Computed values

| formula | symmetry | functional | formation energy per atom [eV per atom] |
|---|---|---|---|
| Hf2IrGe | Cmc21 | DFT (PBE) | -0.8 |
| Hg2GeO4 | I41/a | r²SCAN+U | -1.0 |
| Pt2CoGa | P4/mmm | r2SCAN meta-GGA | -0.4 |
| PtHg4Cl2 | I4/mcm | r²SCAN+D3 | -0.3 |
| LaPdSb | P63/mmc | r2SCAN meta-GGA | -1.3 |
| CsVO2Cl2 | Pnma | r2SCAN meta-GGA | -2.2 |
| V4FeIrSi2 | Pm | r2SCAN meta-GGA | -0.5 |
| La4Co3TiO12 | P-1 | r²SCAN+U | -2.9 |
| PaIn3 | Pm-3m | r2SCAN meta-GGA | -0.3 |
| CeOs2B2 | Fddd | r2SCAN meta-GGA | -0.5 |
| KLaTaMoO6 | C2/c | r2SCAN meta-GGA | -2.9 |
| Mn4NiIr3 | P4/mmm | r2SCAN meta-GGA | -0.4 |